PBEsol gives intermetallic TiTaNi₂Al₄ (Pmm2, orthorhombic) (uniaxial strain ε = -3% along [001]) a density of states within about 0.2 eV of the Fermi level of 0.812 states/eV per atom, an energy relative to the unstrained cell of 7.882 meV/atom and a uniaxial stress, positive in tension of -5.368 GPa. PBEsol+SOC predicts that intermetallic FeRhNi (I4mm, tetragonal) has a density of states within about 0.2 eV of the Fermi level of 1.373 states/eV per atom, a largest spin moment on one atom of 2.502 μB and a largest orbital moment on one atom, in size of 0.054 μB.